Simulation summary

Q: What does SevenNet-l3i5 (machine-learned potential) give for the (10-10) surface of SrIrZn2 [P6_3/mmc] (11.2 Å thick layer)?
A: The surface energy is 0.75 J/m².

Task: estimate the PET-OMat-S (machine-learned potential) result for the (010) surface of HfTi4N5 [Immm] (4.3 Å thick layer).
Answer: surface energy 1.20 J/m²

Q: What does HSE06 give for the (001) surface of La2IrRhB2N2 [P-4m2] (22.5 Å film) (remark: doubtful: it includes the strain energy of another functional's geometry)?
A: The surface energy is 0.98 J/m².

Task: estimate the PBEsol+D3 result for the (110) surface of CsIF [I4/mmm] (9.3 Å film).
Answer: surface energy 0.19 J/m²